| Compound | Method | Remark | Reaction energy from total electronic energies [eV] | Gibbs free energy change at 200 °C for gaseous reactants and products each at 1 bar [eV] | Gibbs free energy change at 300 °C for gaseous reactants and products each at 1 bar [eV] | Gibbs free energy change at 400 °C for gaseous reactants and products each at 1 bar [eV] |
|---|---|---|---|---|---|---|
| reaction NiCp2(g) + 1/3 (CH3)2NNH2(g) → Ni(s) + 2 CpH(g) + 2/3 HCN(g) | optB88-vdW//rev-vdW-DF2 | this method missed its lab check, putting depositions too far uphill | 0.02 | -1.10 | -1.30 | -1.50 |